At the LAK on r2SCAN geometries level, an O atom (bonded to 1 Ga and 2 Zn at 1.84 to 1.95 Å) in InGaZnO₄ (amorphous, low density, 5.53 g/cm³) (pristine structure from quench run 8) (remark: such values missed their lab check; a learned potential made the glass) shows a ¹⁷O C_Q of 5.18 MHz.